formula	symmetry	functional	heat of formation [eV per atom]
monoclinic TiCrCuO₄	C2/m, #12	r2SCAN+U	-2.33